Simulation summary

SnCdK₂I₆ [No. 146], (0001) plane strained biaxially by -2% by HSE06 -> calculated band gap 1.8 eV
AlSnGaNi₂ [No. 8] by HISS -> calculated band gap 0.0 eV